When F at the Σ11 (113)[1-10] symmetric tilt grain boundary in bcc Mo (interstitial, 1.01 solute atoms per nm²) is calculated with r2SCAN + Landauer transport (remark: this method missed its lab check on pure metals' clean boundaries; may not be converged), the Δγ_GB (specific resistance change from the clean GB) is 0.056 fΩ m², the area-specific resistance is 0.914 fΩ m², the electron reflection coefficient R (mean) is 52.7 % and the Landauer conductance per unit area is 0.5768 ×10¹⁵ S/m².

We ran harmonic transition-state theory on RPBE//rev-vdW-DF2 on HCO* dissociation to CH* + O* at the (10-15) surface of ruthenium and found that its log10 of the forward rate coefficient in s⁻¹ at 200 °C is 7.9, its log10 of the forward rate coefficient in s⁻¹ at 300 °C is 8.8, its log10 of the forward rate coefficient in s⁻¹ at 400 °C is 9.4 and its log10 of the reverse rate constant in s⁻¹ at 300 °C, per site at unit coverages is -1.1.